DFT results

Calculations on TaP<sub>2</sub>Se<sub>6</sub> [R3] with r²SCAN+rVV10 yield a worst-axis ρ<sub>0λ</sub> of 729 ×10⁻¹⁶ Ω m². With DFT (r2SCAN), we obtain for ZrRh2Zn [Fm-3m] an incompressibility of 191 GPa.